DFT results

| compound | symmetry | case | method | remark | result |
|---|---|---|---|---|---|
| Hg₃BiI₃ | Pm | under uniaxial strain of -3% in the [010] direction | WC | - | volume 39 Å^3/atom |
| MgHg3TeSe3 | Cm | - | PET-OMat-S+D3(BJ) (machine-learned potential) | - | volume 30 Å^3/atom |
| MgFeCl₆ | R3̄ | - | PBEsol | - | net magnetization 0.2 μ_B/atom |
| C₆Cl₄F₈N₂O₆ | P1̄ | - | LDA | - | calculated lowest direct band-gap energy E_dir 3.551 eV |
| CdAu₂Ga | P6₃/mmc | - | r2SCAN | - | crystallographic density Dx 12.73 g/cm^3; average distance from each atom to its closest neighbor 2.735 angstrom; cell length a 4.416 angstrom; cell length c 8.902 angstrom; mean Cd-site bond distance (CN = 8) 2.946 angstrom |
| BaMoV₂O₈ | P3̄m1 | - | PBEsol | doubtful | index of refraction at 589 nm 1.622; index of refraction at 193 nm 1.844 |
| Mg₂MoO₄ | C2/c | - | evGW0@r2SCAN | - | calculated band gap Eg 2.2 eV |
| alpha-Zn₂V₂O₇ | C2/c | - | PBEsol | - | calculated band gap Eg 2.4 eV |
| Na₂MnTeO₆ | R3 | spin-paired calculation | r2SCAN | - | cell length a 5.114 angstrom; cell length c 15.72 angstrom; crystallographic density Dx 4.540 g/cm^3; average distance from each atom to its closest neighbor 1.976 angstrom |
| MgCdGe₂O₄ | Pmm2 | - | sX-LDA | - | calculated lowest direct band-gap energy E_dir 0.894 eV; median photon energy hν for optical transitions 3.980 eV |
| tetragonal CsO₂ | - | +2.4% (001) biaxial strain | PBEsol | - | average band velocity magnitude at EF 0.985 10⁵ m/s; E_strained − E_unstrained 3.145 meV atom⁻¹; average in-plane normal stress (+ tensile, − compressive) 1.141 GPa |
| K2TcFCl5 | I4mm | - | r2SCAN | - | calculated band gap Eg 0.0 eV |
| Sr₂Bi₂O₂Se₃ | C2/m | - | HSE06 | - | minimum first-shell distance around Sr 2.473 angstrom; maximum first-shell Sr–neighbour separation r_max 2.493 angstrom |
| Sc₅GaN₆ | C2/m | biaxially strained by +3% in the (001) plane, cell otherwise fixed | evGW0@PBEsol | - | calculated band gap Eg 1.7 eV |
| Tl₂MnF₆ | P3̄m1 | - | AM05 | - | net magnetization 0.3 μ_B/atom |
| Pd₂Sn₃ | P6₃/mmc | biaxially strained by -4.5% in the (101̄0) plane, cell otherwise fixed | HSE06 | - | calculated band gap Eg 0.0 eV |